{"formula": "ferroelectric orthorhombic hafnium oxide", "case": "Al_Hf–Sc_Hf pair, charge -1, spin 1/2, about C1 symmetry, nucleus: O with 1 Al at 1.99 Å and 2 Hf at 2.05 to 2.17 Å, 2.32 Å from the atom with the most spin", "xc": "HSE06 hybrid DFT", "remark": "this charge is never the stable one; the electron may be partly the host's own", "net p spin on the atom (in its PAW sphere) [electrons]": 0.164}
{"formula": "hydroxyl-covered monoclinic ZrO2(001) with 7.5 bridged OH groups per nm²", "case": "loss peak (mostly the O-H stretch of hydrogen-bonded OH bonded to two Zr) in the infrared difference spectrum (after less before, reacting groups only, field normal to the surface, 20 cm-1 line width) of the step O-H* + MoO2Cl2 → O-MoO2Cl* + HCl, A_cell = 1.1 nm²", "xc": "r2SCAN+rVV10", "remark": "such values missed their lab check in r2SCAN+rVV10; the product may have lower forms", "harmonic wavenumber [cm-1]": 3541}
{"formula": "transition state of the gas-phase silylation Pt(acac)2 + SiH2Cl2 → Pt(SiHCl2)(acac) + Hacac", "case": "singlet path, step 1 of 2; Hacac: acetylacetone (enol), acac: acetylacetonate", "xc": "ωB97X-D3(BJ)", "H-O distance (bond that the reaction forms) [Å]": 2.43, "H-O Mayer bond order (bond that the reaction forms)": 0.00}
{"formula": "anatase TiO2 with 4 Zn for Ti and 8 Ta for Ti in 12 formula units", "case": "lowest arrangement found, stress-free, space group P-1, the ideal anatase cell's axes a ≤ b, single domain at 0 K and fixed strain", "xc": "DFT-LDA", "remark": "the same calculation in r2SCAN+rVV10 missed its lab check", "mean static permittivity": 19.9, "static permittivity along a": 18.1, "static permittivity along b": 24.2, "static permittivity along c": 17.3}
{"formula": "nickel monosilicide (NiSi)", "sg": "Pnma", "case": "one extra Si atom, occupying a Ni site after displacing its Ni atom", "xc": "LAK + defect scattering theory", "remark": "not checked against measurements; less reliable, as a host atom has left its site", "residual resistivity in the dilute limit (averaged over directions) [μΩ cm per at.%]": 29.5}
{"formula": "amorphous In-Zn oxide (In:Zn = 1:1)", "case": "In atom (bonded to 5 O; to 6 O without the defect; 2.46 Å from the defect) at an O vacancy with one H 4.6 Å away (charge -1; as H on metal; the missing O was bonded to 3 In and 1 Zn; the metals nearest to the vacant site are In at 1.7 Å, In at 2.3 Å, In at 2.5 Å, In at 2.5 Å and Zn at 3.5 Å)", "xc": "LAK on r2SCAN geometries", "remark": "such values missed their lab check, which had only other elements; a learned potential made the glass; it may ionize in a larger cell; metals trap two of the electrons, and in HSE06 such forms are almost never as stable as charge +1", "quadrupole coupling C_Q of ¹¹⁵In [MHz]": -161}
{"formula": "otherwise H-terminated InN(0001)-(2×2) with N adatoms", "case": "reaction OH* + H* → H2O(g) (recombinative desorption) at an adatom and the nearest rest atom (N-H and In-OH), lateral cell area of 1.30 nm²", "xc": "rev-vdW-DF2//r2SCAN+rVV10", "remark": "not checked against measurements", "reaction energy (to the adsorbed products, before desorption) [eV]": 2.16}
{"formula": "polar orthorhombic (Pca21) HfO2 with Sc on 12.5% of the cation sites and W on 6.25% of the cation sites", "case": "stress-free, one quasi-random Hf26Sc4W2O64 cell", "xc": "HSE06 hybrid DFT", "mean static permittivity (at fixed strain)": 22.6, "static permittivity along the long axis a (at fixed strain)": 18.9, "static permittivity along b (at fixed strain)": 25.0, "static permittivity along the polar axis c (at fixed strain)": 24.0}